Relaxed structures from a DFT study of P on C's site at the C core of the basal 90° Shockley partial in SiC (P63mc)

They can include metastable forms and reference structures, such as a clean host or a free molecule. Learned potentials proposed many of the starting structures, and made any amorphous part.

The defect in the dipole's cell (C447PSi448, charge +1), relaxed in r2SCAN:
896
Lattice="19.5527 -20.1928 -1.5565 17.7566 20.1928 1.5522 0 0 12.3107" pbc="T T T"
C 8.892 -5.513 -0.068
C 17.573 -17.964 -0.014
Si 19.359 -17.34 -0.009
C 19.449 -15.447 -0.01
Si 15.935 -14.795 -0.011
Si 21.234 -14.818 -0.011
C 15.969 -12.905 -0.011
C 21.28 -12.917 -0.012
Si 14.204 -12.277 -0.012
Si 19.507 -12.285 -0.012
Si 24.845 -12.299 -0.019
C 14.205 -10.404 -0.013
C 19.52 -10.394 -0.011
C 24.863 -10.392 -0.013
Si 12.429 -9.796 -0.015
Si 17.741 -9.765 -0.011
Si 28.433 -9.754 -0.015
Si 23.081 -9.75 -0.012
C 12.414 -7.922 -0.02
C 17.722 -7.873 -0.011
C 23.076 -7.841 -0.009
C 28.442 -7.828 -0.008
Si 8.884 -7.364 -0.037
Si 14.175 -7.291 -0.014
Si 19.49 -7.24 -0.01
Si 24.858 -7.193 -0.008
Si 30.235 -7.202 -0.016
C 14.137 -5.414 -0.012
C 19.439 -5.35 -0.008
C 24.83 -5.283 -0.003
C 30.261 -5.287 -0.02
Si 10.652 -4.909 -0.023
Si 5.407 -4.817 -0.023
Si 15.881 -4.754 -0.008
Si 21.204 -4.705 -0.009
Si 32.082 -4.688 -0.011
Si 26.62 -4.615 0.032
C 10.667 -3.078 -0.015
C 5.49 -2.926 -0.021
C 15.784 -2.862 -0.001
C 21.09 -2.81 -0.011
C 32.163 -2.783 -0.016
Si 14.004 -2.266 0
Si 3.787 -2.239 0.009
Si 19.272 -2.198 -0.006
Si 24.644 -2.114 0.012
Si 30.375 -2.106 -0.028
C 13.805 -0.374 0.024
C 19.061 -0.313 -0.003
C 36.008 -0.303 -0.006
C 26.565 -2.682 0.092
C 4.051 -0.342 0.069
Si 5.921 0.243 0.114
Si 12.023 0.211 0.06
Si 27.17 0.538 0.371
Si 9.468 -0.059 1.162
C 8.073 -3.04 1.353
Si 25.08 0.536 1.404
P 8.921 2.062 1.431
C 20.221 -17.978 1.533
Si 22.021 -17.357 1.539
C 22.111 -15.462 1.531
C 16.802 -15.432 1.527
Si 18.578 -14.806 1.527
Si 23.905 -14.839 1.527
C 13.325 -12.884 1.528
C 18.621 -12.911 1.527
C 23.949 -12.931 1.523
Si 16.854 -12.281 1.526
Si 22.172 -12.288 1.526
C 11.549 -10.413 1.526
C 16.86 -10.399 1.526
C 22.189 -10.39 1.527
C 27.539 -10.403 1.524
Si 9.773 -9.813 1.523
Si 15.084 -9.78 1.526
Si 20.406 -9.759 1.528
Si 25.758 -9.747 1.526
C 9.766 -7.948 1.51
C 15.065 -7.897 1.525
C 20.392 -7.86 1.529
C 25.762 -7.828 1.53
Si 11.532 -7.336 1.525
Si 16.826 -7.259 1.528
Si 22.167 -7.222 1.53
Si 27.549 -7.183 1.535
C 6.256 -5.46 1.514
C 11.515 -5.475 1.528
C 16.776 -5.374 1.531
C 22.12 -5.328 1.531
C 27.558 -5.265 1.547
Si 8.029 -4.893 1.453
Si 13.253 -4.805 1.528
Si 18.531 -4.727 1.531
Si 23.893 -4.673 1.534
Si 29.385 -4.654 1.533
C 2.889 -2.869 1.54
C 13.189 -2.917 1.54
C 18.419 -2.834 1.534
C 23.778 -2.78 1.536
C 29.455 -2.758 1.533
Si 6.373 -2.361 1.521
Si 11.425 -2.361 1.525
Si 16.62 -2.221 1.541
Si 21.942 -2.174 1.533
Si 33.116 -2.173 1.527
C 21.696 -0.292 1.53
C 33.358 -0.28 1.501
Si 19.899 0.328 1.54
Si 35.157 0.337 1.524
Si 29.925 0.395 1.524
C 19.729 2.221 1.542
Si 5.147 2.814 1.544
Si 10.968 2.826 1.53
Si 16.17 2.823 1.546
Si 21.473 2.866 1.54
Si 31.854 2.894 1.544
C 5.235 4.707 1.537
C 10.713 4.691 1.534
C 16.074 4.714 1.543
C 21.398 4.75 1.545
C 31.918 4.779 1.543
Si 7.033 5.328 1.51
Si 12.497 5.348 1.54
Si 17.845 5.357 1.543
Si 28.425 5.457 1.548
C 7.072 7.239 1.528
C 12.452 7.243 1.541
C 17.8 7.252 1.543
C 23.119 7.283 1.547
C 28.425 7.321 1.542
Si 10.657 7.862 1.539
Si 16.018 7.874 1.543
Si 21.343 7.887 1.544
Si 26.65 7.913 1.548
C 10.658 9.775 1.542
C 16.008 9.767 1.544
C 21.329 9.765 1.542
C 26.643 9.774 1.537
Si 14.232 10.407 1.544
Si 19.558 10.397 1.543
Si 24.867 10.379 1.539
C 24.866 12.247 1.534
C 14.252 12.311 1.547
C 19.571 12.288 1.544
Si 16.041 12.931 1.546
Si 21.346 12.897 1.541
C 16.096 14.825 1.549
C 21.389 14.781 1.542
Si 17.891 15.45 1.549
Si 27.662 -2.091 1.608
C 11.209 -0.474 1.585
C 1.342 -0.315 1.551
C 16.402 -0.334 1.558
Si 3.144 0.304 1.567
Si 14.588 0.28 1.582
C 3.337 2.198 1.551
C 14.397 2.176 1.551
C 30.081 2.288 1.559
C 24.911 2.387 1.551
Si 26.662 2.991 1.602
C 26.664 4.847 1.573
Si 23.148 5.404 1.551
C 18.004 17.347 1.555
Si 16.254 17.995 1.552
C 28.155 -0.239 1.738
C 6.752 -0.518 1.762
C 8.281 -0.578 2.486
Si 8.804 -2.403 2.916
Si 8.883 -7.349 3.044
C 8.879 -5.487 3.018
Si 10.622 -4.85 3.05
Si 24.685 -2.118 3.045
C 24.412 -0.236 3.001
C 30.818 -0.249 3.015
Si 22.557 0.361 3.049
C 17.568 -17.964 3.066
Si 19.355 -17.339 3.07
C 19.446 -15.446 3.067
Si 15.945 -14.782 3.067
Si 21.23 -14.817 3.068
C 15.975 -12.898 3.067
C 21.278 -12.916 3.065
Si 14.207 -12.279 3.068
Si 19.506 -12.285 3.066
Si 24.845 -12.296 3.062
C 14.207 -10.407 3.066
C 19.519 -10.394 3.067
C 24.864 -10.39 3.065
Si 12.432 -9.8 3.064
Si 17.74 -9.767 3.067
Si 28.433 -9.753 3.066
Si 23.081 -9.749 3.066
C 12.42 -7.932 3.059
C 17.721 -7.875 3.067
C 23.076 -7.841 3.068
C 28.442 -7.827 3.074
Si 14.177 -7.291 3.063
Si 19.489 -7.241 3.068
Si 24.858 -7.194 3.069
Si 30.235 -7.202 3.076
C 14.139 -5.414 3.065
C 19.437 -5.352 3.071
C 24.833 -5.286 3.069
C 30.263 -5.287 3.085
Si 5.409 -4.822 3.063
Si 15.88 -4.752 3.071
Si 21.202 -4.707 3.07
Si 32.088 -4.695 3.075
Si 26.623 -4.618 3.076
C 10.579 -2.953 3.055
C 5.499 -2.939 3.07
C 15.779 -2.857 3.078
C 21.084 -2.815 3.071
C 32.183 -2.801 3.079
C 26.573 -2.686 3.079
Si 13.992 -2.258 3.086
Si 3.784 -2.249 3.079
Si 19.269 -2.2 3.074
Si 30.412 -2.11 3.07
C 13.713 -0.372 3.139
C 3.969 -0.347 3.111
C 19.051 -0.315 3.073
C 35.998 -0.301 3.075
Si 0.497 0.322 3.093
Si 17.256 0.31 3.086
Si 32.561 0.361 3.052
C 6 2.147 3.099
C 11.707 2.113 3.111
C 17.078 2.204 3.084
C 22.356 2.247 3.081
C 32.706 2.255 3.077
C 27.525 2.377 3.148
Si 13.497 2.785 3.106
Si 18.833 2.844 3.08
Si 24.072 2.93 3.101
Si 34.479 2.871 3.076
Si 29.275 2.999 3.093
C 7.928 4.687 3.052
C 13.387 4.684 3.083
C 18.744 4.731 3.081
C 24.031 4.801 3.101
C 29.298 4.851 3.083
Si 9.761 5.291 3.076
Si 15.17 5.341 3.085
Si 20.504 5.375 3.083
Si 25.783 5.444 3.107
Si 31.068 5.435 3.082
C 9.756 7.212 3.076
C 15.126 7.242 3.083
C 20.464 7.263 3.083
C 25.769 7.31 3.09
Si 7.974 7.874 3.072
Si 13.34 7.871 3.085
Si 18.686 7.88 3.082
Si 23.994 7.902 3.085
Si 29.309 7.915 3.082
C 13.334 9.772 3.085
C 18.673 9.766 3.082
C 23.983 9.769 3.079
Si 11.555 10.424 3.083
Si 16.9 10.401 3.083
Si 22.211 10.389 3.08
C 11.569 12.345 3.086
C 16.919 12.299 3.085
C 22.216 12.27 3.079
Si 18.7 12.919 3.084
Si 23.989 12.863 3.072
Si 13.367 12.954 3.085
C 18.754 14.809 3.086
C 13.412 14.853 3.086
Si 20.538 15.427 3.084
Si 15.222 15.468 3.087
C 15.328 17.367 3.088
Si 18.909 17.979 3.094
Si 5.756 0.237 3.155
Si 11.844 0.2 3.19
Si 7.779 2.815 3.176
Si 27.875 0.565 3.443
Si 8.341 0.202 4.3
C 8.056 -3.023 4.503
Si 29.968 0.54 4.473
C 8.774 2.083 4.547
C 20.215 -17.977 4.61
Si 22.012 -17.354 4.617
C 22.107 -15.459 4.606
C 16.799 -15.434 4.606
Si 18.576 -14.807 4.607
Si 23.902 -14.836 4.603
C 13.322 -12.891 4.607
C 18.62 -12.911 4.606
C 23.946 -12.929 4.6
Si 16.853 -12.281 4.607
Si 22.17 -12.287 4.604
C 11.55 -10.413 4.603
C 16.859 -10.398 4.606
C 22.188 -10.389 4.605
C 27.539 -10.401 4.602
Si 9.773 -9.813 4.598
Si 15.084 -9.778 4.605
Si 20.406 -9.757 4.606
Si 25.759 -9.745 4.604
C 9.767 -7.949 4.583
C 15.064 -7.894 4.604
C 20.393 -7.858 4.607
C 25.761 -7.825 4.608
Si 11.531 -7.331 4.589
Si 16.826 -7.258 4.606
Si 22.17 -7.219 4.607
Si 27.545 -7.173 4.614
C 6.256 -5.466 4.596
C 11.511 -5.466 4.582
C 16.775 -5.373 4.609
C 22.127 -5.323 4.608
C 27.535 -5.241 4.626
Si 8.02 -4.883 4.559
Si 13.253 -4.806 4.602
Si 18.53 -4.727 4.61
Si 23.905 -4.666 4.607
Si 29.34 -4.602 4.61
C 2.891 -2.864 4.62
C 13.187 -2.924 4.611
C 18.416 -2.834 4.613
C 23.812 -2.764 4.599
C 29.337 -2.629 4.606
Si 11.421 -2.376 4.625
Si 6.376 -2.306 4.609
Si 16.619 -2.22 4.617
Si 21.954 -2.172 4.603
Si 33.127 -2.173 4.609
C 1.355 -0.316 4.641
C 16.413 -0.333 4.624
C 21.696 -0.292 4.58
C 33.359 -0.282 4.607
Si 14.609 0.282 4.642
Si 19.898 0.328 4.602
Si 35.155 0.338 4.617
Si 25.12 0.388 4.6
C 3.338 2.192 4.644
C 14.416 2.178 4.634
C 19.724 2.22 4.617
C 24.958 2.285 4.633
C 30.138 2.391 4.621
Si 10.687 2.693 4.609
Si 16.178 2.825 4.626
Si 21.466 2.866 4.618
Si 31.887 2.936 4.618
C 10.654 4.621 4.613
C 5.24 4.699 4.625
C 16.078 4.714 4.622
C 21.395 4.751 4.621
C 26.662 4.833 4.649
C 31.938 4.808 4.619
Si 7.04 5.335 4.616
Si 12.459 5.301 4.619
Si 17.847 5.359 4.621
Si 23.142 5.416 4.627
Si 28.425 5.446 4.631
C 7.072 7.244 4.613
C 12.436 7.218 4.618
C 17.802 7.253 4.621
C 23.115 7.29 4.624
C 28.425 7.314 4.623
Si 10.653 7.861 4.617
Si 16.018 7.873 4.622
Si 21.341 7.89 4.622
Si 26.651 7.911 4.626
C 10.657 9.775 4.62
C 16.008 9.767 4.622
C 21.327 9.767 4.62
C 26.643 9.772 4.615
Si 14.232 10.409 4.623
Si 19.558 10.397 4.621
Si 24.868 10.381 4.617
C 14.252 12.314 4.624
C 19.571 12.287 4.622
C 24.867 12.252 4.611
Si 16.041 12.932 4.624
Si 21.346 12.897 4.62
C 16.096 14.826 4.625
C 21.389 14.78 4.621
Si 17.891 15.452 4.626
C 18.003 17.351 4.632
Si 16.251 17.995 4.629
Si 27.381 -2.063 4.674
C 6.596 -0.404 4.689
Si 3.169 0.298 4.67
Si 5.148 2.794 4.657
Si 26.668 2.973 4.676
C 11.031 -0.54 4.832
C 26.894 -0.232 4.799
C 9.49 -0.559 5.511
Si 8.978 -2.396 5.97
C 17.569 -17.965 6.142
Si 19.354 -17.34 6.146
C 19.446 -15.447 6.145
Si 15.934 -14.795 6.144
Si 21.229 -14.817 6.144
C 15.968 -12.905 6.144
C 21.277 -12.916 6.143
Si 14.204 -12.277 6.144
Si 19.506 -12.284 6.144
Si 24.846 -12.298 6.137
C 14.204 -10.404 6.142
C 19.519 -10.393 6.144
C 24.864 -10.391 6.142
Si 12.429 -9.795 6.141
Si 17.741 -9.765 6.144
Si 28.434 -9.751 6.14
Si 23.081 -9.749 6.144
C 12.414 -7.921 6.136
C 17.722 -7.873 6.145
C 23.076 -7.841 6.146
C 28.443 -7.826 6.147
Si 8.884 -7.361 6.12
Si 14.173 -7.287 6.143
Si 19.49 -7.239 6.146
Si 24.858 -7.193 6.147
Si 30.236 -7.201 6.139
C 8.892 -5.511 6.092
C 14.133 -5.409 6.146
C 19.439 -5.35 6.147
C 30.261 -5.286 6.135
Si 10.647 -4.896 6.135
Si 5.407 -4.816 6.133
Si 15.879 -4.752 6.148
Si 21.204 -4.704 6.146
Si 32.082 -4.687 6.144
C 10.656 -3.062 6.145
C 5.489 -2.927 6.135
C 21.09 -2.81 6.144
C 32.163 -2.783 6.139
Si 19.272 -2.198 6.15
Si 30.374 -2.106 6.127
C 24.235 -0.26 6.104
C 36.008 -0.303 6.15
C 30.64 -0.216 6.079
Si 22.493 0.351 6.129
Si 32.493 0.371 6.125
C 11.689 2.119 6.144
Si 7.938 2.727 6.125
C 7.949 4.652 6.133
C 24.83 -5.283 6.152
Si 26.62 -4.615 6.187
C 15.778 -2.859 6.155
C 26.565 -2.682 6.247
Si 13.995 -2.26 6.157
Si 3.788 -2.239 6.165
Si 24.644 -2.114 6.168
C 13.79 -0.369 6.181
C 4.052 -0.344 6.226
C 19.061 -0.313 6.153
Si 11.998 0.223 6.225
Si 0.492 0.323 6.168
Si 17.25 0.31 6.166
C 6.082 2.144 6.191
C 17.076 2.203 6.166
C 22.348 2.246 6.152
C 32.693 2.256 6.155
C 27.513 2.354 6.227
Si 13.472 2.794 6.156
Si 18.833 2.841 6.161
Si 24.067 2.934 6.155
Si 29.266 2.946 6.176
Si 34.473 2.868 6.158
C 13.383 4.687 6.157
C 18.744 4.729 6.16
C 24.028 4.803 6.159
C 29.292 4.819 6.169
Si 9.755 5.289 6.15
Si 15.165 5.34 6.158
Si 20.504 5.373 6.161
Si 25.783 5.442 6.181
Si 31.061 5.424 6.16
C 9.756 7.214 6.153
C 15.125 7.24 6.159
C 20.464 7.262 6.161
C 25.769 7.309 6.167
Si 7.976 7.878 6.152
Si 13.337 7.863 6.157
Si 18.685 7.879 6.161
Si 23.994 7.902 6.163
Si 29.309 7.917 6.159
C 13.334 9.766 6.159
C 18.673 9.766 6.16
C 23.983 9.769 6.157
Si 11.557 10.418 6.16
Si 16.9 10.401 6.161
Si 22.211 10.389 6.158
C 11.575 12.334 6.163
C 16.919 12.299 6.162
C 22.216 12.269 6.157
Si 18.7 12.919 6.161
Si 23.99 12.86 6.152
Si 13.37 12.951 6.165
C 13.418 14.849 6.168
C 18.753 14.81 6.164
Si 20.538 15.429 6.163
Si 15.225 15.467 6.166
C 15.334 17.365 6.169
Si 18.91 17.98 6.174
Si 5.926 0.242 6.28
Si 27.17 0.538 6.526
Si 9.41 0.197 7.357
C 8.072 -3.032 7.514
Si 8.03 -4.885 7.61
Si 25.08 0.536 7.559
C 8.966 2.093 7.572
C 20.216 -17.978 7.686
Si 22.015 -17.357 7.686
C 22.107 -15.461 7.683
C 16.801 -15.432 7.683
Si 18.576 -14.806 7.683
Si 23.902 -14.838 7.673
C 13.325 -12.884 7.683
C 18.62 -12.911 7.682
C 23.946 -12.93 7.676
Si 16.853 -12.281 7.682
Si 22.17 -12.287 7.681
C 11.549 -10.414 7.681
C 16.859 -10.398 7.682
C 22.188 -10.389 7.682
C 27.54 -10.4 7.677
Si 9.773 -9.813 7.678
Si 15.084 -9.779 7.681
Si 20.405 -9.758 7.683
Si 25.759 -9.745 7.68
C 9.767 -7.948 7.665
C 15.065 -7.896 7.68
C 20.392 -7.86 7.685
C 25.762 -7.827 7.685
Si 11.532 -7.332 7.68
Si 16.826 -7.258 7.683
Si 22.167 -7.222 7.685
Si 27.549 -7.183 7.691
C 6.257 -5.458 7.67
C 11.512 -5.469 7.683
C 16.776 -5.372 7.686
C 22.12 -5.328 7.686
C 27.558 -5.265 7.703
Si 13.246 -4.794 7.683
Si 18.53 -4.726 7.686
Si 23.894 -4.673 7.689
Si 29.385 -4.653 7.688
C 2.887 -2.87 7.695
C 13.172 -2.901 7.696
C 18.417 -2.833 7.689
C 23.778 -2.78 7.691
C 29.455 -2.758 7.689
Si 6.372 -2.362 7.679
Si 11.402 -2.319 7.68
Si 16.617 -2.219 7.695
Si 21.942 -2.174 7.688
Si 33.116 -2.172 7.683
C 11.159 -0.426 7.745
C 1.341 -0.316 7.706
C 16.397 -0.332 7.713
C 21.696 -0.292 7.686
C 33.358 -0.28 7.656
Si 3.145 0.304 7.723
Si 14.579 0.281 7.736
Si 19.9 0.328 7.695
Si 35.156 0.337 7.679
Si 29.924 0.395 7.68
C 3.338 2.198 7.707
C 14.385 2.176 7.706
C 19.731 2.221 7.697
C 30.08 2.288 7.714
C 24.911 2.387 7.707
Si 5.161 2.803 7.701
Si 10.753 2.757 7.674
Si 16.161 2.821 7.701
Si 21.474 2.866 7.695
Si 31.854 2.894 7.699
C 5.238 4.705 7.692
C 10.686 4.659 7.688
C 16.07 4.712 7.698
C 21.398 4.75 7.7
C 26.664 4.846 7.729
C 31.918 4.779 7.698
Si 7.045 5.321 7.666
Si 12.471 5.318 7.696
Si 17.842 5.356 7.698
Si 23.149 5.404 7.706
Si 28.425 5.457 7.703
C 7.072 7.239 7.684
C 12.443 7.227 7.697
C 17.799 7.251 7.698
C 23.119 7.283 7.702
C 28.425 7.321 7.698
Si 10.655 7.859 7.694
Si 16.015 7.872 7.699
Si 21.343 7.887 7.699
Si 26.65 7.913 7.703
C 10.658 9.775 7.698
C 16.007 9.765 7.699
C 21.329 9.765 7.697
C 26.643 9.774 7.693
Si 14.231 10.404 7.7
Si 19.559 10.397 7.698
Si 24.867 10.38 7.695
C 24.866 12.248 7.689
C 14.252 12.31 7.702
C 19.572 12.288 7.699
Si 16.041 12.931 7.702
Si 21.347 12.897 7.697
C 16.096 14.825 7.704
C 21.389 14.781 7.698
Si 17.891 15.45 7.704
C 18.004 17.347 7.71
Si 16.254 17.995 7.707
Si 27.662 -2.091 7.763
Si 26.662 2.991 7.757
C 6.745 -0.524 7.914
C 28.155 -0.239 7.893
C 8.278 -0.534 8.624
Si 8.811 -2.369 9.056
Si 7.929 2.721 9.098
C 17.567 -17.964 9.221
Si 19.355 -17.339 9.224
C 19.445 -15.446 9.222
Si 15.945 -14.782 9.223
Si 21.23 -14.817 9.221
C 15.975 -12.898 9.222
C 21.278 -12.916 9.22
Si 14.207 -12.279 9.223
Si 19.506 -12.285 9.222
Si 24.844 -12.296 9.211
C 14.207 -10.407 9.221
C 19.519 -10.394 9.222
C 24.863 -10.39 9.219
Si 12.432 -9.8 9.218
Si 17.74 -9.767 9.222
Si 28.433 -9.753 9.22
Si 23.08 -9.749 9.221
C 12.421 -7.932 9.212
C 17.721 -7.874 9.222
C 23.076 -7.841 9.223
C 28.442 -7.827 9.23
Si 8.884 -7.35 9.198
Si 14.176 -7.29 9.216
Si 19.49 -7.241 9.223
Si 24.858 -7.194 9.224
Si 30.235 -7.202 9.231
C 8.881 -5.488 9.171
C 14.138 -5.412 9.217
C 19.437 -5.352 9.225
C 24.833 -5.286 9.225
C 30.263 -5.287 9.24
Si 5.407 -4.822 9.218
Si 10.621 -4.843 9.202
Si 15.879 -4.75 9.224
Si 21.202 -4.706 9.225
Si 32.088 -4.695 9.23
Si 26.623 -4.618 9.231
C 5.494 -2.941 9.226
C 10.578 -2.944 9.21
C 15.777 -2.856 9.231
C 21.084 -2.815 9.226
C 32.182 -2.801 9.234
C 26.573 -2.687 9.234
Si 13.989 -2.255 9.238
Si 3.782 -2.249 9.234
Si 19.269 -2.2 9.229
Si 24.685 -2.118 9.2
Si 30.412 -2.11 9.226
C 19.051 -0.315 9.227
C 35.997 -0.301 9.23
C 24.412 -0.236 9.156
C 30.818 -0.249 9.17
Si 0.496 0.322 9.247
Si 17.256 0.31 9.239
Si 22.557 0.361 9.204
Si 32.56 0.361 9.208
C 6.053 2.134 9.22
C 11.663 2.115 9.245
C 17.079 2.203 9.235
C 22.357 2.247 9.237
C 32.705 2.255 9.232
Si 13.461 2.782 9.244
Si 18.833 2.844 9.233
Si 34.477 2.871 9.232
Si 29.275 2.998 9.249
C 7.946 4.648 9.18
C 13.379 4.68 9.237
C 18.744 4.731 9.236
C 29.298 4.85 9.238
Si 9.755 5.285 9.219
Si 15.162 5.337 9.238
Si 20.504 5.374 9.237
Si 31.068 5.435 9.237
C 9.755 7.211 9.232
C 15.123 7.239 9.238
C 20.464 7.263 9.237
C 25.769 7.31 9.246
Si 7.976 7.878 9.222
Si 13.335 7.864 9.237
Si 18.686 7.879 9.237
Si 23.994 7.902 9.241
Si 29.309 7.915 9.237
C 13.332 9.768 9.239
C 18.673 9.766 9.237
C 23.983 9.769 9.234
Si 11.554 10.423 9.237
Si 16.9 10.401 9.238
Si 22.211 10.389 9.236
C 11.569 12.345 9.241
C 16.919 12.298 9.24
C 22.217 12.27 9.235
Si 18.699 12.918 9.239
Si 23.99 12.864 9.228
Si 13.367 12.954 9.239
C 18.753 14.809 9.241
C 13.412 14.853 9.241
Si 20.537 15.427 9.239
Si 15.222 15.468 9.242
C 15.328 17.366 9.244
Si 18.908 17.979 9.249
C 13.707 -0.37 9.294
C 3.97 -0.349 9.265
Si 5.76 0.239 9.299
Si 11.834 0.211 9.336
C 27.525 2.377 9.304
Si 24.073 2.93 9.257
C 24.031 4.801 9.256
Si 25.783 5.444 9.262
Si 27.874 0.565 9.598
Si 8.337 0.198 10.441
C 8.05 -3.029 10.636
Si 29.968 0.54 10.628
C 8.781 2.08 10.623
Si 23.904 -14.837 10.749
C 9.767 -7.95 10.737
Si 11.531 -7.333 10.742
C 11.513 -5.468 10.733
Si 8.017 -4.888 10.704
C 21.696 -0.292 10.735
Si 7.04 5.336 10.721
C 20.22 -17.977 10.762
Si 22.018 -17.354 10.764
C 22.11 -15.46 10.758
C 16.8 -15.434 10.762
Si 18.577 -14.808 10.762
C 13.322 -12.891 10.762
C 18.62 -12.912 10.761
C 23.949 -12.93 10.752
Si 16.854 -12.281 10.762
Si 22.171 -12.288 10.758
C 11.55 -10.414 10.757
C 16.859 -10.398 10.762
C 22.189 -10.39 10.76
C 27.538 -10.404 10.756
Si 9.774 -9.814 10.753
Si 15.084 -9.778 10.759
Si 20.406 -9.758 10.761
Si 25.758 -9.746 10.759
C 15.064 -7.894 10.758
C 20.393 -7.858 10.762
C 25.761 -7.826 10.764
Si 16.826 -7.259 10.761
Si 22.17 -7.219 10.762
Si 27.544 -7.174 10.769
C 6.254 -5.469 10.751
C 16.776 -5.373 10.763
C 22.127 -5.323 10.764
C 27.535 -5.242 10.781
Si 13.256 -4.81 10.756
Si 18.53 -4.727 10.764
Si 23.905 -4.666 10.762
Si 29.339 -4.602 10.765
C 2.89 -2.864 10.775
C 13.195 -2.929 10.766
C 18.417 -2.835 10.767
C 23.812 -2.764 10.754
C 29.337 -2.63 10.761
Si 11.432 -2.384 10.775
Si 6.374 -2.308 10.761
Si 16.621 -2.221 10.77
Si 21.953 -2.172 10.758
Si 33.127 -2.174 10.765
Si 27.381 -2.063 10.829
C 6.597 -0.406 10.842
C 1.355 -0.316 10.795
C 16.416 -0.334 10.777
C 33.359 -0.282 10.762
Si 3.168 0.299 10.818
Si 14.613 0.282 10.791
Si 19.897 0.328 10.756
Si 35.155 0.338 10.773
Si 25.12 0.388 10.755
C 3.337 2.192 10.781
C 14.417 2.177 10.77
C 19.724 2.22 10.771
C 24.958 2.285 10.788
C 30.138 2.391 10.777
Si 10.689 2.691 10.753
Si 5.147 2.794 10.758
Si 16.178 2.825 10.772
Si 21.466 2.866 10.772
Si 31.887 2.936 10.773
Si 26.668 2.973 10.831
C 10.654 4.619 10.767
C 5.24 4.699 10.764
C 16.078 4.714 10.774
C 21.395 4.751 10.776
C 26.662 4.833 10.804
C 31.938 4.808 10.774
Si 12.459 5.3 10.772
Si 17.847 5.358 10.775
Si 23.142 5.416 10.782
Si 28.425 5.446 10.787
C 7.071 7.245 10.753
C 12.436 7.218 10.775
C 17.802 7.253 10.776
C 23.115 7.29 10.779
C 28.425 7.314 10.778
Si 10.653 7.861 10.77
Si 16.018 7.873 10.774
Si 21.341 7.89 10.777
Si 26.651 7.911 10.781
C 10.657 9.775 10.775
C 16.008 9.767 10.776
C 21.327 9.767 10.775
C 26.643 9.772 10.77
Si 14.232 10.409 10.775
Si 19.557 10.397 10.776
Si 24.868 10.381 10.772
C 14.252 12.314 10.778
C 19.571 12.287 10.777
C 24.867 12.252 10.766
Si 16.041 12.932 10.778
Si 21.345 12.896 10.775
C 16.095 14.826 10.78
C 21.387 14.779 10.776
Si 17.891 15.451 10.781
C 18.003 17.35 10.787
Si 16.251 17.995 10.785
C 11.046 -0.553 10.984
C 26.894 -0.232 10.955
C 9.508 -0.609 11.618
Si 8.98 -2.447 12.099
Si 7.798 2.815 12.052
C 30.641 -0.216 12.235
C 24.235 -0.26 12.259
Si 0.493 0.323 12.322
Si 17.251 0.309 12.32
Si 22.492 0.351 12.285
Si 32.493 0.371 12.28
C 11.735 2.115 12.284
C 6.033 2.154 12.311
C 17.076 2.203 12.317
C 22.347 2.246 12.307
C 32.694 2.256 12.311
Si 13.508 2.798 12.296
Si 18.833 2.841 12.314
Si 24.067 2.934 12.31
Si 29.266 2.947 12.331
Si 34.474 2.868 12.314
C 7.933 4.689 12.259
C 13.392 4.692 12.311
C 18.744 4.729 12.315
C 24.028 4.803 12.314
C 29.292 4.819 12.324
Si 9.761 5.293 12.293
Si 15.173 5.344 12.311
Si 20.505 5.373 12.316
Si 25.782 5.442 12.336
Si 31.061 5.424 12.315
C 9.757 7.214 12.309
C 15.127 7.243 12.313
C 20.464 7.262 12.316
C 25.769 7.309 12.322
Si 7.974 7.874 12.301
Si 13.341 7.87 12.309
Si 18.686 7.88 12.315
Si 23.994 7.901 12.318
Si 29.31 7.917 12.314
C 13.335 9.77 12.313
C 18.672 9.766 12.315
C 23.983 9.769 12.312
Si 11.557 10.419 12.314
Si 16.9 10.401 12.315
Si 22.211 10.388 12.313
C 11.575 12.334 12.319
C 16.918 12.299 12.317
C 22.215 12.268 12.312
Si 18.699 12.919 12.316
Si 23.989 12.858 12.307
Si 13.37 12.951 12.319
C 13.418 14.849 12.323
C 18.753 14.81 12.319
Si 20.538 15.429 12.318
Si 15.225 15.467 12.321
C 15.334 17.365 12.324
Si 18.91 17.98 12.329
C 27.513 2.354 12.383
